InGaAs2(010) surface (No. 8), 8.4-Å-thick slab / DFT (PBE) / computed energy band gap: 0.9 eV; vs experimental value: Ga0.5In0.5As (alloy, F-43m): band gap = 0.72 eV (polycrystal, 300 K, direct, n = 5e16 to 2.5e18 cm-3, photoconductivity)
CaBeZnGe2(100) surface (No. 129), 8.1-Å-thick slab / DFT (PBE) / computed energy band gap: 0.0 eV
Mo3S5Se (No. 8), sheet, number of layers: 2 / PBE+D3(BJ) / computed energy band gap: 1.2 eV
InZrCN (P4/mmm) / DFT-LDA / computed energy band gap: 0.0 eV